[r²SCAN+rVV10 with HSE06 band edges] SrIn2O4(100) covered by Zr(10-11) (remark: this method failed a lab check: a barrier's change between two metals on one substrate): n-type Schottky barrier height = -0.350 eV, p-type Schottky barrier height = 3.84 eV